Calculated properties

crystal  symmetry  functional  computed band gap [eV]
W₂SeTe₃  P3m1, no. 156  PBE+D3(BJ)  0.63